## bare CoSi$_{2}$(111) slab whose topmost trilayer is Si–Co–Si, surface Co atom (bonded to 7 Si, and to Hf of the adsorbate; 0.6 Å below the adsorbate-free surface's top heavy atom; one of 3 alike) beside intact adsorbed Hf(NEtMe)4, adsorbed at a surface density of 0.91 × 10¹⁴ per cm²
PBEsol ΔSCF on r2SCAN+rVV10 geometries results
remark: its lab check passed, but had no case like this; its calibration, in a metal, may not carry over
Co 2p3/2 XPS peak position on a Fermi-referenced binding-energy scale calibrated with one measured line: 778.43 eV

## bare Co(0001), surface Co atom (bonded to 9 Co, and to Cl and Mo of the adsorbate; 0.1 Å above the adsorbate-free surface's top heavy atom) beside the adsorbed product of the step MoCl4* → MoCl3* + Cl* (earlier: MoCl5 dissociates at its bond to Cl), coverage 1.19 per nm²
r2SCAN ΔSCF on r2SCAN+rVV10 geometries results
remark: its lab check passed, but had no case like this; its calibration, in a metal, may not carry over; the product may have lower forms; about the mean of a spin-split line
Co 2p3/2 XPS peak position on a Fermi-referenced binding-energy scale calibrated with one measured line: 778.28 eV